crystal	system	method	remark	isotropic ¹H hyperfine coupling [MHz]	principal ¹H hyperfine value (smallest in size) [MHz]	principal ¹H hyperfine value (middle in size) [MHz]	principal ¹H hyperfine value (largest in size) [MHz]
amorphous InGaZnO4 of low density (4.75 g/cm³)	H atom (neighbours Ga at 1.61 Å (which has 3 O), Zn at 1.74 Å (3 O); nearest O at 2.77 and 2.81 Å) at an O vacancy holding one H (charge 0; as H on metal; the missing O was bonded to 1 Ga and 3 Zn; nearest metals Ga at 1.6 Å, Zn at 1.8 Å, Zn at 2.2 Å, Zn at 3.7 Å and Zn at 3.8 Å)	r2SCAN	not checked against measurements; a learned potential made the glass; this form is never the stable one in HSE06	2.6	1.4	1.8	4.6